DFT results

Compound; System; Method; Remark; Core-level O 1s binding-energy shift (relative to its element's mean in the defect-free film) [eV]
reduced-density amorphous InGaZnO4 (ρ = 5.24 g cm⁻³); "O atom (of a hydroxyl; neighbours Zn at 2.12 Å (which has 4 O), In at 2.25 Å (5 O), In at 2.40 Å (6 O); H at 0.970 Å; 0.97 Å from the defect) at interstitial H (charge +1; as a hydroxyl; nearest metals In at 2.8 Å, Zn at 2.9 Å, In at 3.0 Å, Zn at 3.0 Å and In at 3.1 Å)"; LAK ΔSCF on r²SCAN geometries; "a learned potential made the glass; includes a lasting rearrangement of the glass; without the cell's charged background, about 0.2 eV higher per unit of positive charge"; 0.78